Within AM05, tetragonal Ag1 Zr2 (space group I4/mmm, #139) (remark: doubtful: it includes the strain energy of another functional's geometry) is found to have an E_f of -0.1 eV per atom.